DFT (LDA) gives the Ruddlesden-Popper Ba2RuO4 (001) surface (t_film = 13.3 Å) (remark: doubtful: it includes the strain energy of another functional's geometry) a surface energy γ of 0.58 J m-2.
DFT (LDA) predicts that the (010) surface of CoNiB2 (Amm2) (4.4 Å film) (remark: doubtful: it includes the strain energy of another functional's geometry) has a surface energy γ of 3.46 J m-2.